Simulation summary

Calculations on Ag2ZrS3 (space group P31m) with HSEsol yield a calculated energy gap of 1.85 eV.
Calculations on tetragonal MoGeSi (space group I4mm) with r²SCAN yield a bulk elastic modulus of 196 GPa.
With r²SCAN, we obtain for tetragonal ThCo4Ni4BeSi4 (space group I4/mcm) a mean atomic volume of 11.9 Å^3/atom.
Calculations on tetragonal Cs3CuO4 (space group I-42m) with r²SCAN yield a magnetic moment per atom of 0.50 μ_B/atom.